Compound & Case & Functional & Remark & Result \\
\hline
breaking of the silicon-silicon bond in Si(OH)3-SiH3 (a molecular model of silicon) by the OH⁻ ion in water & 1 further explicit water, etchant at 1 mol/L, associative path & DLPNO-CCSD(T)/CBS//B3LYP-D4 plus ωB97M-V/SMD solvation & this method missed its lab check; with so few waters the separated reactants lie too high, so the etchant seems too reactive & maximum Gibbs energy rise from the reactants or any minimum to a later transition state at 25 °C 51.3 kJ mol⁻¹; log10 of the reaction rate per bond in 1/s from the Eyring equation at 25 °C with 1 M etchant 3.8 \\
Si-C cleavage by OH⁻(aq) in Si(CH2SiH3)(OH)2-CH2SiH3 (cluster model for SiC or SiCO) & plus 3 explicit H2O, etchant conc. 1 M, proceeding associatively & ωB97M-V/C-PCM//B3LYP-D4 & this method missed its lab check & maximum Gibbs energy rise from the reactants or any minimum to a later transition state at 25 °C 99.3 kJ mol⁻¹; log10 of the reaction rate per bond in 1/s from the Eyring equation at 25 °C with 1 M etchant -4.6 \\
breaking of the silicon-silicon bond in Si(SiH3)2(OH)-SiH3 (a molecular model of silicon) by the OH⁻ ion in water & plus 3 explicit H2O, etchant conc. 1 M, proceeding associatively & ωB97M-V/SMD//B3LYP-D4 & this method missed its lab check & maximum Gibbs energy rise from the reactants or any minimum to a later transition state at 25 °C 49.0 kJ mol⁻¹; log10 of the reaction rate per bond in 1/s from the Eyring equation at 25 °C with 1 M etchant 4.2; Eyring log(k2/M⁻¹ s⁻¹) per bond at 25 °C and infinite dilution 6.9 \\
the aqueous cleavage of the Sn-O bond of Sn(OH)3-OSn(OH)3 (a cluster model of SnO2) by NH3 & 3 further explicit waters, etchant at 1 mol/L, a path on which the metal first binds the new group & PBE0-D3(BJ)/SMD//B3LYP-D4 & this method missed its lab check; the metal has fewer neighbors than in many solids, so may react far more easily than its film; the metal may hold too few waters; ωB97M-V's barriers on metals are below measured ones; forms with a further bridge, which can be much lower, were left out & maximum Gibbs energy rise from the reactants or any minimum to a later transition state at 25 °C 52.6 kJ mol⁻¹; log10 of the reaction rate per bond in 1/s from the Eyring equation at 25 °C with 1 M etchant 3.6 \\
the aqueous cleavage of the Ge-H bond of GeH(GeH3)2-H (a cluster model of germanium) by F⁻ & 4 further explicit waters, etchant at 1 mol/L, direct path with no adduct & LC-ωPBE-D3(BJ)/SMD//B3LYP-D4 & this method missed its lab check; ωB97M-V's barriers for Ge and SiGe are far above those from measured etch rates & maximum Gibbs energy rise from the reactants or any minimum to a later transition state at 25 °C 174.9 kJ mol⁻¹; log10 of the reaction rate per bond in 1/s from the Eyring equation at 25 °C with 1 M etchant -17.9 \\
splitting of Si(OH)2F-OH at its Si-O bond by HF with water as the solvent & plus 3 explicit H2O, etchant conc. 1 M, proceeding associatively & ωB97M-V/SMD//B3LYP-D4 & this method missed its lab check & maximum Gibbs energy rise from the reactants or any minimum to a later transition state at 25 °C 39.7 kJ mol⁻¹; log10 of the reaction rate per bond in 1/s from the Eyring equation at 25 °C with 1 M etchant 5.8; Eyring log(k2/M⁻¹ s⁻¹) per bond at 25 °C and infinite dilution 5.8 \\
aqueous GeH3-H + H2O reaction (Ge-H cleavage) & microsolvated by 3 additional waters, in pure water, direct adduct-free channel & r2SCAN-D4/SMD//B3LYP-D4 & this method missed its lab check; ωB97M-V's barriers for Ge and SiGe are far above those from measured etch rates & maximum Gibbs energy rise from the reactants or any minimum to a later transition state at 25 °C 165.5 kJ mol⁻¹; per-bond log10 TST rate (rate in s⁻¹) in water alone at T = 25 °C -16.2 \\
hydrolytic cleavage of the silicon–oxygen bond of the SiO2 model compound Si(OH)F2-OSi(OH)3 by H3O⁺ in aqueous acid & microsolvated by 3 extra waters, 1 mol/L etchant, associative route, not the most favorable path found & r2SCAN-D4/SMD//B3LYP-D4 & this method missed its lab check; probably too high, as the hydronium must stay beside the bond & maximum Gibbs energy rise from the reactants or any minimum to a later transition state at 25 °C 73.2 kJ mol⁻¹ \\
the aqueous cleavage of the Ti-N bond of Ti(OH)3-NHTi(OH)3 (a cluster model of the oxidised surface of a nitride of Ti) by F⁻ & 3 further explicit waters, etchant at 1 mol/L, a path on which the metal first binds the new group & PBE0-D3(BJ)/SMD//B3LYP-D4 & this method missed its lab check; the metal has fewer neighbors than in many solids, so may react far more easily than its film; the metal may hold too few waters; ωB97M-V's barriers on metals are below measured ones; forms with a further bridge, which can be much lower, were left out & maximum Gibbs energy rise from the reactants or any minimum to a later transition state at 25 °C 21.5 kJ mol⁻¹; log10 of the reaction rate per bond in 1/s from the Eyring equation at 25 °C with 1 M etchant 9.0 \\
aqueous Ge(GeH3)(SiH3)(OH)-SiH3 + F⁻ reaction (Ge–Si cleavage, SiGe cluster model) & microsolvated by 3 additional H2O, c(etchant) = 1 mol/L, direct path without an adduct & r2SCAN-D4/SMD//B3LYP-D4 & this method missed its lab check; rough, as its top isn't a saddle; ωB97M-V's barriers for Ge and SiGe are far above those from measured etch rates & maximum Gibbs energy rise from the reactants or any minimum to a later transition state at 25 °C 140.9 kJ mol⁻¹; log10 of the reaction rate per bond in 1/s from the Eyring equation at 25 °C with 1 M etchant -11.9 \\
aqueous reaction of HCl with Hf(OH)3-NHHf(OH)3 (a model cluster for the oxidised surface of hafnium nitride) that breaks the Hf–N bond & 3 additional explicit water molecules, 1 M preassociated etchant, incoming ligand binds to the metal first & ωB97M-V/C-PCM//B3LYP-D4 & this method missed its lab check; the metal has fewer neighbors than in many solids, so may react far more easily than its film; the metal may hold too few waters; ωB97M-V's barriers on metals are below measured ones; forms with a further bridge, which can be much lower, were left out & maximum Gibbs energy rise from the reactants or any minimum to a later transition state at 25 °C 76.4 kJ mol⁻¹; per-bond log10 TST rate (rate in s⁻¹) for 1 M preassociated etchant at T = 25 °C -0.6 \\
Ge(GeH3)(SiH3)(OH)-SiH3 + HO2⁻ reaction in aqueous solution (Ge–Si bond oxidation, SiGe cluster model) & 1 M etchant, +3 explicit H2O, multi-step oxidation & r2SCAN-D4/SMD//B3LYP-D4 & this method missed its lab check; ωB97M-V's barriers for Ge and SiGe are far above those from measured etch rates & maximum Gibbs energy rise from the reactants or any minimum to a later transition state at 25 °C 20.5 kJ mol⁻¹; log10 of the reaction rate per bond in 1/s from the Eyring equation at 25 °C with 1 M etchant 9.2 \\
Si-Si bond cleavage in SiH2(SiH3)-SiH3 (a cluster model of silicon) by HF in aqueous solution & microsolvated by 3 extra waters, 1 mol/L etchant, associative route, not the most favorable path found & ωB97M-V/SMD//B3LYP-D4 & this method missed its lab check & maximum Gibbs energy rise from the reactants or any minimum to a later transition state at 25 °C 105.3 kJ mol⁻¹ \\
aqueous cleavage of the Al-N bond of [Al(OH)3-NH2]⁻ (a cluster model of AlN in an alkali) by HF with H3O⁺ & 3 additional explicit water molecules, 1 M preassociated etchant, incoming ligand binds to the metal first & LC-ωPBE-D3(BJ)/SMD//B3LYP-D4 & this method missed its lab check; the metal has fewer neighbors than in many solids, so may react far more easily than its film; the metal may hold too few waters; ωB97M-V's barriers on metals are below measured ones & maximum Gibbs energy rise from the reactants or any minimum to a later transition state at 25 °C 29.6 kJ mol⁻¹; per-bond log10 TST rate (rate in s⁻¹) for 1 M preassociated etchant at T = 25 °C 7.6 \\
B-O bond-breaking reaction in wet etching of borosilicate glass (modeled as a B(OH)2-OSi(OH)3 cluster) by aqueous H3PO4 & plus 2 explicit H2O, etchant conc. 1 M, proceeding associatively & ωB97M-V/C-PCM//B3LYP-D4 & this method missed its lab check & maximum Gibbs energy rise from the reactants or any minimum to a later transition state at 25 °C 54.4 kJ mol⁻¹; log10 of the reaction rate per bond in 1/s from the Eyring equation at 25 °C with 1 M etchant 3.3 \\
the aqueous cleavage of the Ga-O bond of Ga(OH)2(H2O)-OZn(OH)(H2O)2 (a cluster model of an oxide of In, Ga, Zn or Sn, such as IGZO or ITO) by H3PO4 & 3 further explicit waters, etchant at 1 mol/L, a path on which the metal first binds the new group & LC-ωPBE-D3(BJ)/SMD//B3LYP-D4 & this method missed its lab check; the metal has fewer neighbors than in many solids, so may react far more easily than its film; the metal may hold too few waters; ωB97M-V's barriers on metals are below measured ones; forms with a further bridge, which can be much lower, were left out & maximum Gibbs energy rise from the reactants or any minimum to a later transition state at 25 °C 49.0 kJ mol⁻¹; log10 of the reaction rate per bond in 1/s from the Eyring equation at 25 °C with 1 M etchant 4.2 \\
GeH(SiH3)F-SiH3 + HO2⁻ reaction in aqueous solution (Ge–Si bond oxidation, SiGe cluster model) & microsolvated by 3 additional H2O, etchant at 1 M, multistep oxidative route, not the lowest identified & ωB97M-V/C-PCM//B3LYP-D4 & this method missed its lab check; ωB97M-V's barriers for Ge and SiGe are far above those from measured etch rates & maximum Gibbs energy rise from the reactants or any minimum to a later transition state at 25 °C 34.3 kJ mol⁻¹ \\
aqueous oxidation of the Si-H bond of SiH-H on an edge of a ten-atom cage cut from silicon and capped with H, as on a (100) face (a cluster model of silicon) by H2O2 & 1 M etchant, +3 explicit H2O, multi-step oxidation & r2SCAN-D4/SMD//B3LYP-D4 & this method missed its lab check & maximum Gibbs energy rise from the reactants or any minimum to a later transition state at 25 °C 94.2 kJ mol⁻¹; log10 of the reaction rate per bond in 1/s from the Eyring equation at 25 °C with 1 M etchant -3.7 \\
the aqueous cleavage of the Si-Si bond of SiH(OH)2-SiH3 (a cluster model of silicon) by HF2⁻ & 3 further explicit waters, etchant at 1 mol/L, associative path & r2SCAN-D4/SMD//B3LYP-D4 & this method missed its lab check & maximum Gibbs energy rise from the reactants or any minimum to a later transition state at 25 °C 49.0 kJ mol⁻¹; log10 of the reaction rate per bond in 1/s from the Eyring equation at 25 °C with 1 M etchant 4.2 \\
the aqueous cleavage of the Hf-O bond of Hf(OH)3-OTi(OH)3 (a cluster model of doped or mixed HfO2) by HF2⁻ & 3 further explicit waters, etchant at 1 mol/L, an alternative to the lowest path found, a path on which the metal first binds the new group & PBE0-D3(BJ)/SMD//B3LYP-D4 & this method missed its lab check; the vibrations don't confirm a saddle; the metal has fewer neighbors than in many solids, so may react far more easily than its film; the metal may hold too few waters; ωB97M-V's barriers on metals are below measured ones; forms with a further bridge, which can be much lower, were left out & maximum Gibbs energy rise from the reactants or any minimum to a later transition state at 25 °C 73.8 kJ mol⁻¹ \\
aqueous cleavage of the Si-H bond of Si(OSiH3)3-H (a cluster model of silicon's native oxide) by HF with HCl & with 3 extra water molecules treated explicitly, 1 mol L⁻¹ preassembled etchant, via an associative pathway & PBE0-D3(BJ)/SMD//B3LYP-D4 & this method missed its lab check & maximum Gibbs energy rise from the reactants or any minimum to a later transition state at 25 °C 97.2 kJ mol⁻¹; per-bond log10 TST rate (rate in s⁻¹) for 1 M preassociated etchant at T = 25 °C -4.2 \\
the aqueous cleavage of the Si-N bond of Si(OH)3-NH2 (a cluster model of silicon nitride) by water & 2 further explicit waters, in pure water, associative path & ωB97M-V/SMD//B3LYP-D4 & this method missed its lab check; ωB97M-V's Si-N barriers are far below those from measured etch rates & maximum Gibbs energy rise from the reactants or any minimum to a later transition state at 25 °C 60.3 kJ mol⁻¹; per-bond log10 TST rate (rate in s⁻¹) in water alone at T = 25 °C 2.2 \\
aqueous GeH2(OH)-SiH3 + F⁻ reaction (Ge–Si cleavage, SiGe cluster model) & 3 additional explicit water molecules, 1 M etchant, direct pathway without an adduct, not the lowest path found & ωB97M-V/C-PCM//B3LYP-D4 & this method missed its lab check; rough, as a constrained structure stands in for a saddle; ωB97M-V's barriers for Ge and SiGe are far above those from measured etch rates & maximum Gibbs energy rise from the reactants or any minimum to a later transition state at 25 °C 130.4 kJ mol⁻¹ \\
H2O2-induced Ge–Ge bond oxidation in a GeF3-GeH3 cluster modeling elemental Ge under aqueous conditions & 1 M etchant, +3 explicit H2O, multi-step oxidation & r2SCAN-D4/SMD//B3LYP-D4 & this method missed its lab check; B3LYP-D4 and ωB97M-V disagree, so the saddle may be misplaced; ωB97M-V's barriers for Ge and SiGe are far above those from measured etch rates & maximum Gibbs energy rise from the reactants or any minimum to a later transition state at 25 °C 57.4 kJ mol⁻¹; log10 of the reaction rate per bond in 1/s from the Eyring equation at 25 °C with 1 M etchant 2.7 \\
ZrF3-NHZr(OH)3 + H2O2 reaction (aq, Zr–N cleavage, O–O retained, cluster model of oxidized Zr nitride surface) & 3 additional explicit H₂O, etchant at 1 mol L⁻¹, path starting with binding of the new group at the metal center & r2SCAN-D4/SMD//B3LYP-D4 & this method missed its lab check; the metal has fewer neighbors than in many solids, so may react far more easily than its film; the metal may hold too few waters; ωB97M-V's barriers on metals are below measured ones; forms with a further bridge, which can be much lower, were left out & maximum Gibbs energy rise from the reactants or any minimum to a later transition state at 25 °C 45.8 kJ mol⁻¹; log10 of the reaction rate per bond in 1/s from the Eyring equation at 25 °C with 1 M etchant 4.8 \\
the aqueous cleavage of the Si-N bond of Si(OH)3-NHSiH3 (a cluster model of silicon nitride) by HCl & 3 further explicit waters, etchant at 1 mol/L, its parts already together, an alternative to the lowest path found, direct path with no adduct & ωB97M-V/SMD//B3LYP-D4 & this method missed its lab check; ωB97M-V's Si-N barriers are far below those from measured etch rates & maximum Gibbs energy rise from the reactants or any minimum to a later transition state at 25 °C 45.9 kJ mol⁻¹ \\
the aqueous cleavage of the In-Sb bond of InCl2(H2O)-SbH2 (a cluster model of InSb) by acid hydrolysis with H3O⁺ & 3 further explicit waters, etchant at 1 mol/L, hydrolysis & ωB97M-V/SMD//B3LYP-D4 & this method missed its lab check; the metal has fewer neighbors than in many solids, so may react far more easily than its film; the metal may hold too few waters; ωB97M-V's barriers on metals are below measured ones & maximum Gibbs energy rise from the reactants or any minimum to a later transition state at 25 °C 108.7 kJ mol⁻¹; log10 of the reaction rate per bond in 1/s from the Eyring equation at 25 °C with 1 M etchant -6.3 \\
H2SO4 attack on a Zr(OH)3-OZr(OH)3 cluster representing ZrO2 with Zr–O bond rupture in aqueous medium & alternative to the lowest reaction path found, bond from metal to entering group formed first, 3 extra explicit waters, c(etchant) = 1 mol/L, etchant fragments already together & LC-ωPBE-D3(BJ)/SMD//B3LYP-D4 & this method missed its lab check; the metal has fewer neighbors than in many solids, so may react far more easily than its film; the metal may hold too few waters; ωB97M-V's barriers on metals are below measured ones; forms with a further bridge, which can be much lower, were left out & maximum Gibbs energy rise from the reactants or any minimum to a later transition state at 25 °C 55.1 kJ mol⁻¹ \\
Si-O bond-breaking step in wet etching of SiO2 (modeled by the SiF3-OSiH3 cluster) by liquid water & competing associative path, not the lowest found, 3 extra explicit waters, pure water & LC-ωPBE-D3(BJ)/SMD//B3LYP-D4 & this method missed its lab check & maximum Gibbs energy rise from the reactants or any minimum to a later transition state at 25 °C 35.2 kJ mol⁻¹ \\
HF attack on a GaCl2(H2O)-PH2 cluster representing GaP with Ga–P bond rupture in aqueous medium & 3 additional explicit H₂O, etchant at 1 mol L⁻¹, path starting with binding of the new group at the metal center & LC-ωPBE-D3(BJ)/SMD//B3LYP-D4 & this method missed its lab check; the metal has fewer neighbors than in many solids, so may react far more easily than its film; the metal may hold too few waters; ωB97M-V's barriers on metals are below measured ones & maximum Gibbs energy rise from the reactants or any minimum to a later transition state at 25 °C 32.0 kJ mol⁻¹; log10 of the reaction rate per bond in 1/s from the Eyring equation at 25 °C with 1 M etchant 7.2 \\
aqueous-phase attack of the HF2⁻ ion that cleaves the Si–N bond of Si(NH2)2F-NH2 (a cluster representing silicon nitride) & plus 3 explicit H2O, etchant conc. 1 M, proceeding associatively & PBE0-D3(BJ)/SMD//B3LYP-D4 & this method missed its lab check; ωB97M-V's Si-N barriers are far below those from measured etch rates & maximum Gibbs energy rise from the reactants or any minimum to a later transition state at 25 °C 41.8 kJ mol⁻¹; log10 of the reaction rate per bond in 1/s from the Eyring equation at 25 °C with 1 M etchant 5.5 \\
the aqueous cleavage of the Si-O bond of Si(NHSiH3)2(OH)-OSiH3 (a cluster model of silicon oxynitride) by H3PO4 & 3 further explicit waters, etchant at 1 mol/L, associative path & ωB97M-V/C-PCM//B3LYP-D4 & this method missed its lab check & maximum Gibbs energy rise from the reactants or any minimum to a later transition state at 25 °C 71.6 kJ mol⁻¹; log10 of the reaction rate per bond in 1/s from the Eyring equation at 25 °C with 1 M etchant 0.3 \\